Simulation summary

Task: estimate the DFT-r2SCAN result for LaAgO (lanthanum silver oxide) [P4/nmm, No. 129].
Answer: V/N 21.4 Å³/atom